Calculations on triclinic Bi₂Hg₁₃Se₉Te₆ [#1] (closely spaced dopants) with DFT (r2SCAN) (remark: doubtful) yield a pair interaction energy (negative = attractive) of -0.586 eV.

Calculations on In6Ga6PN9As2 [P3m1] (middle pair) with DFT-PBEsol yield a pair interaction energy (negative = attractive) of -0.329 eV.

With DFT (r2SCAN), we obtain for hexagonal F₁₃SSr₄Zn₃ [#189] (intermediate pair) (remark: doubtful: the cell's symmetry or starting geometry may have kept it from a lower structure) a pair interaction energy (negative = attractive) of 0.397 eV.

Calculations on triclinic AgMg₇Si₄ [#2] (closely spaced dopants) with HSEsol (remark: doubtful: it includes the strain energy of another functional's geometry) yield a pair interaction energy (negative = attractive) of 0.093 eV.

Calculations on monoclinic BS₉Zn₈ [#8] (closely spaced dopants) with DFT (LDA) (remark: doubtful: it includes the strain energy of another functional's geometry) yield a pair interaction energy (negative = attractive) of -0.709 eV.

Calculations on trigonal ClS₅Se₆Sn₄Zr₂ [#156] (intermediate pair) with rVV10 yield a pair interaction energy (negative = attractive) of 0.354 eV.

Calculations on In4Al7GeAs10Sb2 [Cm] (far pair) with DFT-PBEsol (remark: doubtful: the reference from which the result counts may be unsound) yield a pair interaction energy (negative = attractive) of -0.097 eV.

Calculations on orthorhombic AuNi₄Pd₇Zn₄ [#38] (intermediate pair) with DFT-PBEsol (remark: doubtful: the cells may differ in a second way, such as a distortion that only some of them made, so their differences needn't come from the stated change) yield a pair interaction energy (negative = attractive) of 0.005 eV.

Calculations on monoclinic Cr₉Li₂Si₁₆ [#5] (intermediate pair) with DFT-PBEsol (remark: doubtful) yield a pair interaction energy (negative = attractive) of 0.422 eV.

With r²SCANh, we obtain for triclinic In₄NO₇Sr₂ [#1] (large pair separation) (remark: doubtful: it includes the strain energy of another functional's geometry) a pair interaction energy (negative = attractive) of 0.026 eV.

With BEEF-vdW, we obtain for triclinic BP₆Pt₃Si₈ [#1] (large pair separation) (remark: doubtful: it includes the strain energy of another functional's geometry) a pair interaction energy (negative = attractive) of 0.618 eV.

With DFT-PBEsol, we obtain for monoclinic As₂Ga₅P₂Sb₂Sn [#8] (intermediate pair) (remark: doubtful) a pair interaction energy (negative = attractive) of -0.018 eV.

Calculations on Ag4Cd2Sn2Te7Se [Cm] (far pair) with GAM (remark: doubtful: it includes the strain energy of another functional's geometry) yield a pair interaction energy (negative = attractive) of -0.025 eV.

With CAM-B3LYP+SOC, we obtain for Ga8Al4As2BiSb9 [P3m1] (middle pair) (remark: doubtful: it includes the strain energy of another functional's geometry) a pair interaction energy (negative = attractive) of -0.069 eV.

Calculations on Na2ZrGe2SO6 [P-1] (middle pair) with MACE-MPA-0 (machine-learned potential) yield a pair interaction energy (negative = attractive) of -0.310 eV.

With DFT (r2SCAN), we obtain for cubic Co₇LiMn₄Si₄ [#227] (large pair separation) (remark: doubtful) a pair interaction energy (negative = attractive) of -0.282 eV.

Calculations on triclinic Hf₂O₁₁Pb₄SeTi₂ [#1] (intermediate pair) with r²SCAN+rVV10 (remark: doubtful: it includes the strain energy of another functional's geometry) yield a pair interaction energy (negative = attractive) of -1.082 eV.

With rVV10, we obtain for trigonal BiSb₁₁Te₁₂ [#164] (intermediate pair) a pair interaction energy (negative = attractive) of -0.002 eV.

With optB88-vdW, we obtain for SbSe11Cl6 [P1] (middle pair) (remark: doubtful: it includes the strain energy of another functional's geometry) a pair interaction energy (negative = attractive) of 0.046 eV.

With PET-OMat-S (machine-learned potential), we obtain for triclinic AuO₁₂Y₇ [#1] (closely spaced dopants) a pair interaction energy (negative = attractive) of -1.524 eV.

Calculations on monoclinic Mo₆Ta₉V [#8] (closely spaced dopants) with DFT (LDA) (remark: doubtful: it includes the strain energy of another functional's geometry) yield a pair interaction energy (negative = attractive) of -0.060 eV.

With DFT-PBEsol, we obtain for orthorhombic As₆CIn₈P [#38] (intermediate pair) (remark: doubtful: the reference from which the result counts may be unsound) a pair interaction energy (negative = attractive) of -0.099 eV.

With PET-MAD-S 1.6 (machine-learned potential), we obtain for triclinic AlGe₉Si₂ [#1] (closely spaced dopants) a pair interaction energy (negative = attractive) of 0.737 eV.

With DFT (LDA), we obtain for triclinic Ga₁₀In₃P₁₅Zn₂ [#1] (closely spaced dopants) (remark: doubtful: it includes the strain energy of another functional's geometry) a pair interaction energy (negative = attractive) of 0.074 eV.

With hybrid DFT (HSE06), we obtain for Ta7BiGa4C4 [P-6m2] (middle pair) (remark: doubtful: it includes the strain energy of another functional's geometry) a pair interaction energy (negative = attractive) of -0.694 eV.

With PET-OMat-S+D3(BJ) (machine-learned potential), we obtain for Ga10Al6PSe13S2 [P3m1] (far pair) a pair interaction energy (negative = attractive) of 0.053 eV.

Calculations on triclinic Ag₃Rb₃SbSe₈ [#1] (closely spaced dopants) with DFT-PBEsol (remark: doubtful: the reference from which the result counts may be unsound) yield a pair interaction energy (negative = attractive) of 0.217 eV.

With r²SCAN+SOC, we obtain for orthorhombic Pd₁₆Ta₂Ti₉ [#42] (large pair separation) (remark: doubtful: it includes the strain energy of another functional's geometry) a pair interaction energy (negative = attractive) of 0.161 eV.

With PBEsol0, we obtain for triclinic Ga₅NbSe₉ [#1] (intermediate pair) (remark: doubtful: it includes the strain energy of another functional's geometry) a pair interaction energy (negative = attractive) of -0.026 eV.

Calculations on ZrV9Mo2Si4 [P1] (close pair) with HSE12 (remark: doubtful: it includes the strain energy of another functional's geometry) yield a pair interaction energy (negative = attractive) of -0.428 eV.

Calculations on tetragonal MgRu₄Ti₅Zr₂ [#139] (intermediate pair) with PET-OMat-S (machine-learned potential) yield a pair interaction energy (negative = attractive) of -0.010 eV.

Calculations on Ba4BO7 [P1] (middle pair) with r²SCAN+D4 yield a pair interaction energy (negative = attractive) of -0.718 eV.